Simulation summary

Calculations on [Hf(C2H4NO2)(OH)5]2− in water (pentagonal bipyramidal, singlet, ligand bound by 1 amine N and 1 carboxyl O; ligand, in any protonation state: glycinate) with ωB97M-V/SMD//B3LYP-D4 with no outer waters yield an IAO charge on Hf of 1.60 e, an intrinsic atomic orbital charge on the glycinate ligand of -0.59 e, an IAO charge per coordinated OH group (avg.) of -0.60 e and a net atomic charge of the most positive H from IAO population analysis of 0.372 e.